- Ir3Si(103) surface (I4/mcm): PBEsol surface formation energy 2.96 J m⁻²
- BaPdBi (P-6m2): r²SCAN net magnetic moment μ 0.00 μB/atom
- HgNb6Te8 (P-3): r2SCAN+rVV10 principal plasma energy ratio ħω_p,mid/ħω_p,max 0.18, flat-surface solar absorptance 55 %, light transmittance τv of a layer of thickness 10 nm under daylight illumination 28 %, −ε1/ε2 at 633 nm 0.00, optical reflectivity at a wavelength of 633 nm 50 %, difference in reflectivity between polarization directions at a wavelength of 633 nm 2 points
- CaCr4C4(100) surface (I4/m): r²SCAN surface formation energy 1.82 J m⁻²